{"formula": "Si-doped GaSb (F-43m, 6.25% of Ga sites substituted, 1.1×10²¹ cm⁻³)", "case": "non-SOC calculation, ordered array of charge-neutral dopants, undoped r2SCAN+rVV10 cell parameters", "xc": "HSE06 on r2SCAN geometries", "remark": "not checked against measurements", "number of free electrons per dopant": 1, "computed band gap of the undoped host [eV]": 0.838}
{"formula": "2H-WSe2 (P63/mmc) with a substitutional Cl_Se density of 3.2×10²⁰ cm⁻³ (1% of the Se sublattice)", "case": "bulk layered material, ordered neutral dopants, lattice constants fixed at pristine r2SCAN+rVV10 values, SOC neglected", "xc": "LAK on r2SCAN+rVV10 geometries", "remark": "not checked against measurements", "number of free electrons per dopant": 1}
{"formula": "Cl_Se-substituted γ-InSe (R3m) at an Cl fraction of 6.25% on the Se site, 1.1×10²¹ cm⁻³", "case": "bulk layered crystal, neutral periodic doping, site neighboring 3 In on the upper (+z) half of its layer, lattice not relaxed after doping (undoped r2SCAN+rVV10), without SOC", "xc": "r2SCAN on r2SCAN+rVV10 geometries", "remark": "not checked against measurements; one dopant per cell can't show mixed charge states", "number of free electrons per dopant": 1}
{"formula": "CdSe:Al (wurtzite, P6₃mc) with Al replacing 1.39% of the Cd atoms (2.4×10²⁰ cm⁻³)", "case": "non-SOC calculation, ordered array of charge-neutral dopants, undoped r2SCAN+rVV10 cell parameters", "xc": "r²SCAN", "remark": "not checked against measurements", "number of free electrons per dopant": 1}
{"formula": "Y-substituted cubic SrTiO3 (Pm-3m) ([Y] = 2.1×10²¹ cm⁻³, 12.5% of Sr sites)", "case": "periodic dopants in the neutral charge state, lattice vectors of the r2SCAN-relaxed undoped host, spin-orbit effects omitted", "xc": "r²SCAN", "remark": "not checked against measurements; forms that distort the whole host were lower", "number of free electrons per dopant": 1}
{"formula": "Te-doped AlP (F-43m, 6.25% of P sites substituted, 1.5×10²¹ cm⁻³)", "case": "periodic dopants in the neutral charge state, lattice vectors of the r2SCAN-relaxed undoped host, spin-orbit effects omitted", "xc": "TASK on r2SCAN geometries", "remark": "not checked against measurements", "number of free electrons per dopant": 1}
{"formula": "rutile GeO2 (P42/mnm) doped with F on 1.04% of the O sites (7.5×10²⁰ cm⁻³)", "case": "periodic dopants in the neutral charge state, lattice vectors of the r2SCAN-relaxed undoped host, spin-orbit effects omitted", "xc": "LAK on r2SCAN geometries", "remark": "not checked against measurements", "number of free electrons per dopant": 1}